When RuO4 adsorbed on a full inhibitor layer of octylphosphonic acid (bound by OctPO3H2 → PC8H18O3* + ½ H2; 5.7 per nm²), less one molecule per cell, on bare Ru(0001) (1.57 nm² cell) is calculated with r2SCAN+rVV10 (remark: not checked against measurements; the adsorbed precursor is ionized, so this holds only at about one per cell; the reference layer relaxed to a lower form), the molecular adsorption energy, E(surface + molecule) − E(surface) − E(molecule) is -1.30 eV.
When tetraisopropoxohafnium adsorbed on a full inhibitor layer of bis(dimethylamino)dimethylsilane (bound by SiMe2(NMe2)2 + H* → SiC4H12N* + C2H7N; 1.7 per nm²), less one molecule per cell, on amorphous HfO₂ surface with an OH density of 6.7 nm⁻² (lateral cell area: 1.19 nm²) is calculated with rev-vdW-DF2//r2SCAN+rVV10 (remark: not checked against measurements; crowded by its periodic images; includes a rearrangement of the surface; one patch of a glass that a learned potential made), the molecular adsorption energy, E(surface + molecule) − E(surface) − E(molecule) is -1.49 eV.
When H2O adsorbed on a full inhibitor layer of HCOOH (bound by HCOOH → CHO2* + ½ H2; 7.4 per nm²) on bare W(110) (1.48 nm² cell) is calculated with RPBE//r2SCAN+rVV10 (remark: r2SCAN+rVV10 missed its lab check on layers' densities and losses), the molecular adsorption energy, E(surface + molecule) − E(surface) − E(molecule) is -0.17 eV.
We ran ωB97M-V//r2SCAN+rVV10 on dicobalt hexacarbonyl tert-butylacetylene adsorbed on a full inhibitor layer of (dimethylamino)trimethylsilane (bound by SiMe3(NMe2) + H* → SiC3H9* + C2H7N; 0.7 per nm²) on methylated a-SiO₂ (SiOCH model) with 2.8 Si-CH₃ and 1.4 OH per nm² (lateral cell area: 1.45 nm²) (remark: not checked against measurements; its electronic state is in doubt; one patch of a glass that a learned potential made; the slab may have a lower form) and found that its molecular adsorption energy, E(surface + molecule) − E(surface) − E(molecule) is -0.90 eV.
We ran optB88-vdW//r2SCAN+rVV10 on tricarbonyl(2,3-dimethylbutadiene)ruthenium adsorbed on clean tungsten-terminated WC(0001) (lateral cell area: 0.88 nm²) (remark: not checked against measurements) and found that its molecular adsorption energy, E(surface + molecule) − E(surface) − E(molecule) is -4.99 eV.
We ran rev-vdW-DF2//r2SCAN+rVV10 on MoCl5 adsorbed on a full inhibitor layer of butanethiol (bound by BuSH → C4H9S* + ½ H2; 5.0 per nm²) on Mo(110) with a (2×1) overlayer of 0.5 ML O in threefold hollow sites (lateral cell area: 1.82 nm²) (remark: not checked against measurements; the adsorbed precursor is ionized, so this holds only at about one per cell) and found that its molecular adsorption energy, E(surface + molecule) − E(surface) − E(molecule) is -1.31 eV.
When Mo(CO)6 adsorbed on a full inhibitor layer of benzenethiol (bound by PhSH → C6H5S* + ½ H2; 2.8 per nm²), less one molecule per cell, on clean (100)-oriented TiN surface (lateral cell area: 1.78 nm²) is calculated with r2SCAN+rVV10 (remark: not checked against measurements; its electronic state is in doubt), the molecular adsorption energy, E(surface + molecule) − E(surface) − E(molecule) is -0.98 eV.
We ran r2SCAN+rVV10 on H2 adsorbed on a full inhibitor layer of aniline (bound by aniline → C6H6N* + H*; 4.5 per nm²) on bare C54 TiSi₂(001) surface (lateral cell area: 1.57 nm²) (remark: this method missed its lab check on layers' densities and losses; the slab has a lower form) and found that its molecular adsorption energy, E(surface + molecule) − E(surface) − E(molecule) is -0.20 eV.
When MoCl5 adsorbed on a full inhibitor layer of butanal (bound by butanal + H* → C4H9O*; 3.0 per nm²), less one molecule per cell, on hydroxylated monoclinic ZrO₂(1̄11) with 4.5 bridging OH nm⁻² (lateral cell area: 1.33 nm²) is calculated with r2SCAN+rVV10 (remark: not checked against measurements), the molecular adsorption energy, E(surface + molecule) − E(surface) − E(molecule) is -1.60 eV.
When H2 adsorbed on amorphous Al₂O₃ with adsorbed O-Ru(EtCp)* (OH density 7.2 per nm²) from the reaction of Ru(EtCp)(dmpd) with O-H* that releases dimethylpentadiene (Hdmpd) (lateral cell area: 1.11 nm²) is calculated with r2SCAN+rVV10 (remark: not checked against measurements; a bond of the adsorbed molecule is much longer than in the gas; one patch of a glass that a learned potential made; the slab has a lower form), the molecular adsorption energy, E(surface + molecule) − E(surface) − E(molecule) is -0.22 eV.
We ran rev-vdW-DF2//r2SCAN+rVV10 on pentakis(dimethylamido)tantalum adsorbed on a full inhibitor layer of acetic acid (bound by AcOH → C2H3O2* + ½ H2; 5.2 per nm²), less one molecule per cell, on pristine cubic TaN(100), distorted (lateral cell area: 1.54 nm²) (remark: not checked against measurements; its electronic state is in doubt; the ideal slab's distortion is peculiar to this cell) and found that its molecular adsorption energy, E(surface + molecule) − E(surface) − E(molecule) is -0.92 eV.
When bis(ethylcyclopentadienyl)ruthenium adsorbed on a full inhibitor layer of butanoic acid (bound by nPrCOOH → C4H7O2* + ½ H2; 6.1 per nm²) on bare Cu(111) (1.48 nm² cell) is calculated with optB88-vdW//r2SCAN+rVV10 (remark: not checked against measurements), the molecular adsorption energy, E(surface + molecule) − E(surface) − E(molecule) is -0.67 eV.
We ran ωB97M-V//r2SCAN+rVV10 on tricarbonyl(2,3-dimethylbutadiene)ruthenium adsorbed on β-Si₃N₄(0001) covered with Cl (6.0 nm⁻²) and NH (6.0 nm⁻²) (lateral cell area: 1.50 nm²) (remark: not checked against measurements) and found that its molecular adsorption energy, E(surface + molecule) − E(surface) − E(molecule) is -0.53 eV.
When H2 adsorbed on amorphous WO3 with 4.1 OH per nm² (a model of tungsten's native oxide), carrying the product of Ru(PhEt)(Et-chd) → Ru(PhEt)* + Et-chd (lateral cell area: 1.46 nm²) is calculated with rev-vdW-DF2//r2SCAN+rVV10 (remark: not checked against measurements; its electronic state is in doubt; one patch of a glass that a learned potential made; the precursor's own reaction is doubtful), the molecular adsorption energy, E(surface + molecule) − E(surface) − E(molecule) is -0.11 eV.
When bis(cyclopentadienyl)cobalt adsorbed on a full inhibitor layer of butanethiol (bound by BuSH → C4H9S* + ½ H2; 6.1 per nm²), less one molecule per cell, on bare Co(0001) slab (lateral cell area: 1.47 nm²) is calculated with rev-vdW-DF2//r2SCAN+rVV10 (remark: not checked against measurements; its electronic state is in doubt), the molecular adsorption energy, E(surface + molecule) − E(surface) − E(molecule) is -0.44 eV.